Calculated properties

Rh2NbGa (I4/mmm, no. 139)
functional: r2SCAN+rVV10
magnetic moment: 0.00 μB/atom

Sr2CdAs2 (Cmc21)
functional: DFT-r2SCAN
formation energy: -1.15 eV/atom

Mn2Pd6Cu (P4_2/mnm, no. 136)
functional: DFT-r2SCAN
shear modulus: 56 GPa
Young's modulus: 150 GPa

NiCrO4 (Cmcm, no. 63), neutral O monovacancy (V_O), O-rich
functional: DFT-r2SCAN
formation energy: 3.47 eV

NbAuAl2 (P4/mmm, no. 123), (103) slab
functional: DFT-r2SCAN
work function: 4.64 eV

β-HfNBr, (0001) slab
functional: r2SCAN+rVV10
semilocal electron affinity: 4.25 eV
semilocal ionisation energy: 6.35 eV

NiZn4 (I4/m, no. 87), (110) slab, no spin
functional: DFT-r2SCAN
work function: 3.76 eV

Sc3Ir2In3 (P-62m, no. 189), (11-21) slab
functional: DFT-r2SCAN
surface energy: 1.25 J/m2